Computed values

formula; symmetry; theory; remark; ΔE_mix vs. Amm2 TaWMoP3 and Amm2 TaWMoAs3 [meV/atom]
TaWMoAs2P; Cm; RPBE; doubtful: it includes the strain energy of another functional's geometry; 19.85